DFT results

r2SCAN run on cubic RhNiHfSc (space group F-43m) finished: C11 = 209 GPa, C12 = 127 GPa, C44 = 54.7 GPa
r2SCAN run on monoclinic Zr4GeSb7 (space group Pm) finished: C11 = 165 GPa, C12 = 64.0 GPa, C13 = 52.2 GPa, C22 = 160 GPa, C23 = 50.6 GPa, C33 = 179 GPa
r2SCAN+rVV10 run on NaInBr4 (space group P212121) finished: C11 = 28.1 GPa, C12 = 10.5 GPa, C13 = 9.5 GPa, C22 = 22.8 GPa, C23 = 9.5 GPa, C33 = 19.4 GPa
r2SCAN+U run on rhombohedral NiLa2Ba2Te2O12 (space group R-3) finished: C15 = -0.9 GPa
r2SCAN+U+rVV10 run on BiI3-type FeCl3 finished: C11 = 59.2 GPa, C12 = 18.9 GPa, C13 = 4.6 GPa, C33 = 26.9 GPa, C44 = 5.8 GPa, C14 = 0.0 GPa
r2SCAN run on monoclinic BiLuSr2O6 (space group P2_1/c) finished: C46 = 2.6 GPa
r2SCAN+rVV10 run on monoclinic Cd6Sr11Sb12 (space group C2/m) finished: C44 = 25.6 GPa, C55 = 23.9 GPa, C66 = 29.5 GPa, C15 = 1.7 GPa, C25 = 1.0 GPa, C35 = -3.2 GPa
r2SCAN run on orthorhombic GaCu2SrSi (space group Imm2) finished: C44 = 42.6 GPa, C55 = 52.5 GPa, C66 = 29.8 GPa
r2SCAN run on tetragonal PtMoV2 (space group P4/mmm) finished: C11 = 317 GPa, C12 = 124 GPa, C13 = 191 GPa, C33 = 287 GPa, C44 = 99.0 GPa, C66 = 107 GPa
r2SCAN run on tetragonal RhNi3Zr2Si4 (space group P-4m2) finished: C11 = 292 GPa, C12 = 109 GPa, C13 = 160 GPa, C33 = 279 GPa, C44 = 99.7 GPa, C66 = 92.5 GPa
r2SCAN run on tetragonal CuPt6Mo (space group P4/mmm) finished: C11 = 371 GPa, C12 = 203 GPa, C13 = 218 GPa, C33 = 353 GPa, C44 = 123 GPa, C66 = 106 GPa
r2SCAN run on ZrRhAu (space group I4mm) (remark: elastically unstable) finished: C11 = 164 GPa, C12 = 219 GPa, C13 = 125 GPa, C33 = 240 GPa, C44 = 61.7 GPa, C66 = 101 GPa
r2SCAN run on orthorhombic Sn2NiLa (space group Cmcm) finished: C11 = 119 GPa, C12 = 62.5 GPa, C13 = 44.5 GPa, C22 = 129 GPa, C23 = 70.7 GPa, C33 = 145 GPa
r2SCAN+U run on Li2MnF5 (space group C2/c) finished: C11 = 74.8 GPa, C12 = 39.9 GPa, C13 = 31.5 GPa, C22 = 117 GPa, C23 = 49.2 GPa, C33 = 99.2 GPa
r2SCAN+rVV10 run on monoclinic InAgBaSe3 (space group P2_1/m) finished: C44 = 23.3 GPa, C55 = 19.6 GPa, C66 = 28.4 GPa, C15 = -7.6 GPa, C25 = -0.4 GPa, C35 = 3.3 GPa
r2SCAN+rVV10 run on triclinic (C4H4N2)(C6H2O2F4) (space group P-1) finished: C11 = 20.2 GPa, C12 = 7.2 GPa, C13 = 8.6 GPa, C22 = 30.9 GPa, C23 = 18.3 GPa, C33 = 32.5 GPa
r2SCAN+rVV10 run on orthorhombic ordered Hg0.25Zn0.75Te (space group Pmn2_1) finished: C44 = 17.5 GPa, C55 = 17.4 GPa, C66 = 20.3 GPa
r2SCAN run on orthorhombic Sn3Rh5 (space group Cmmm) finished: C44 = 103 GPa, C55 = 84.3 GPa, C66 = 83.2 GPa
r2SCAN run on Sr8Mn2PtN8 (space group C2/m) finished: C44 = 34.4 GPa, C55 = 35.2 GPa, C66 = 30.1 GPa, C15 = 5.4 GPa, C25 = -1.8 GPa, C35 = -2.4 GPa
r2SCAN run on monoclinic SnPt6Ba2P (space group C2/m) finished: C44 = 49.1 GPa, C55 = 24.0 GPa, C66 = 43.2 GPa, C15 = 4.9 GPa, C25 = -15.1 GPa, C35 = 9.7 GPa
r2SCAN run on orthorhombic In6Sc5Y (space group Immm) finished: C11 = 126 GPa, C12 = 52.2 GPa, C13 = 27.7 GPa, C22 = 108 GPa, C23 = 52.0 GPa, C33 = 125 GPa
r2SCAN run on TaNb9 (space group P4/mmm) finished: C11 = 251 GPa, C12 = 142 GPa, C13 = 139 GPa, C33 = 253 GPa, C44 = 12.9 GPa, C66 = 17.8 GPa
r2SCAN+U run on orthorhombic Mo2Sr3O7 (space group Immm) finished: C11 = 369 GPa, C12 = 63.8 GPa, C13 = 87.7 GPa, C22 = 276 GPa, C23 = 96.1 GPa, C33 = 262 GPa
r2SCAN run on Rh3Si4 (space group Pnma) finished: C11 = 371 GPa, C12 = 128 GPa, C13 = 116 GPa, C22 = 296 GPa, C23 = 155 GPa, C33 = 302 GPa
r2SCAN+rVV10 run on triclinic C14H20MnN2O10 (space group P-1) finished: C11 = 34.6 GPa, C12 = 12.6 GPa, C13 = 12.5 GPa, C22 = 20.5 GPa, C23 = 22.9 GPa, C33 = 83.7 GPa
r2SCAN+rVV10 run on monoclinic TaAlS4 (space group P2/m) finished: C44 = 6.8 GPa, C55 = 4.4 GPa, C66 = 50.2 GPa, C15 = 1.8 GPa, C25 = -1.0 GPa, C35 = -0.1 GPa
r2SCAN+U run on FeVF6 (space group R-3) finished: C11 = 69.9 GPa, C12 = -21.0 GPa, C13 = 28.8 GPa, C33 = 108 GPa, C44 = 60.5 GPa, C14 = -29.5 GPa
r2SCAN+rVV10 run on triclinic C8H10CoN4O6S2 (space group P-1) finished: C24 = -13.0 GPa, C25 = 2.5 GPa, C26 = -8.3 GPa, C34 = -14.6 GPa, C35 = -7.6 GPa, C36 = 0.6 GPa
r2SCAN run on orthorhombic Al2Ca3Si3 (space group Cmcm) finished: C11 = 112 GPa, C12 = 23.9 GPa, C13 = 36.5 GPa, C22 = 76.0 GPa, C23 = 31.6 GPa, C33 = 86.4 GPa
r2SCAN+rVV10 run on trigonal CaBr2·6H2O (space group P321) finished: C11 = 46.4 GPa, C12 = 28.0 GPa, C13 = 12.9 GPa, C33 = 38.4 GPa, C44 = 12.4 GPa, C14 = 0.4 GPa
r2SCAN run on trigonal Al2CaC2 (space group P-3m1) finished: C11 = 315 GPa, C12 = 58.1 GPa, C13 = 48.0 GPa, C33 = 259 GPa, C44 = 110 GPa, C14 = -19.6 GPa
r2SCAN run on tetragonal AuHf2Si2 (space group P4/mbm) finished: C11 = 214 GPa, C12 = 132 GPa, C13 = 128 GPa, C33 = 233 GPa, C44 = 122 GPa, C66 = 83.4 GPa